When Ba₃SrN₄I₂ in P1, No. 1 is calculated with rev-vdW-DF2, the mean density of states in a window of roughly ±0.2 eV centred on E_F is 0.486 states/eV per atom.
We ran LAK on MnP-type NiSi in Pnma (+4.5% biaxial strain in the (001) plane) and found that its mean density of states in a window of roughly ±0.2 eV centred on E_F is 0.254 states/eV per atom, its total energy per atom referenced to zero strain is 37.43 meV per atom and its average in-plane stress (tensile positive) is 10.12 GPa.
When Nb₂Fe in P3̄m1, No. 164 is calculated with SCAN+rVV10 (remark: doubtful: a missing or small moment may come from starting with too little spin, or none), the mean density of states in a window of roughly ±0.2 eV centred on E_F is 0.484 states/eV per atom.
When Ta₃In in P4/mmm, No. 123 (biaxial ε_∥ = +2.4%, (100) plane) is calculated with r²SCAN, the mean density of states in a window of roughly ±0.2 eV centred on E_F is 0.551 states/eV per atom, the mean Fermi speed is 3.874 10⁵ m/s, the total energy per atom referenced to zero strain is 14.71 meV per atom and the average in-plane stress (tensile positive) is 5.184 GPa.
When TiMo₇ in P4/mmm, No. 123 (biaxial ε_∥ = -2%, (001) plane) is calculated with WC, the mean density of states in a window of roughly ±0.2 eV centred on E_F is 0.503 states/eV per atom.
We ran HSE06 on Fe2PtPd in Cmmm and found that its mean density of states in a window of roughly ±0.2 eV centred on E_F is 0.393 states/eV per atom, its spin polarization near the Fermi level is -53.18 % and its maximum spin magnetic moment on a single atom is 3.522 μB.
We ran LDA on Ru2NiAl3 in P-3m1 (+4.5% biaxial strain in the (0001) plane) and found that its mean density of states in a window of roughly ±0.2 eV centred on E_F is 0.255 states/eV per atom, its total energy per atom referenced to zero strain is 64.36 meV per atom and its average in-plane stress (tensile positive) is 17.14 GPa.
When Mo₂IrRh in I4/mmm, No. 139 is calculated with LDA, the mean density of states in a window of roughly ±0.2 eV centred on E_F is 0.513 states/eV per atom and the mean Fermi speed is 7.219 10⁵ m/s.
When BaMgAg in I4/mmm, No. 139 is calculated with HSE06, the mean density of states in a window of roughly ±0.2 eV centred on E_F is 0.588 states/eV per atom.
We ran rev-vdW-DF2 on Ta₂ZrMoP₄ in Pmm2, No. 25 (in the Ta₂NbMoP₄ lattice) and found that its mean density of states in a window of roughly ±0.2 eV centred on E_F is 0.272 states/eV per atom.
When In₂Al₂N₃As in Pm, No. 6 is calculated with r2SCAN+SOC, the mean density of states in a window of roughly ±0.2 eV centred on E_F is 0.110 states/eV per atom.
We ran PBEsol on WRu₃ in P6₃/mmc, No. 194 (in the TaRu₃ lattice) and found that its mean density of states in a window of roughly ±0.2 eV centred on E_F is 1.045 states/eV per atom.
When InB₃Sb₂As₂ in Amm2, No. 38 is calculated with PBEsol, the mean density of states in a window of roughly ±0.2 eV centred on E_F is 0.191 states/eV per atom.
We ran PBEsol+SOC on NbW₂Au₃ in P4/mmm, No. 123 and found that its mean density of states in a window of roughly ±0.2 eV centred on E_F is 0.826 states/eV per atom.
We ran PBEsol on WRuAl₂ in I4/mmm, No. 139 (in the WRuNi₂ lattice) and found that its mean density of states in a window of roughly ±0.2 eV centred on E_F is 0.581 states/eV per atom, its mean Fermi speed is 6.257 10⁵ m/s, its direction-averaged ω_p is 7.408 eV, its ħω_p,ab is 7.618 eV, its c-axis Drude plasma frequency is 6.968 eV and its (ρλ)_avg over directions is 6.264 10⁻¹⁶ Ω m².
When Ag₂Zn in I4/mmm, No. 139 (biaxial ε_∥ = +1.2%, (100) plane) is calculated with WC, the mean density of states in a window of roughly ±0.2 eV centred on E_F is 0.284 states/eV per atom and the mean Fermi speed is 11.49 10⁵ m/s.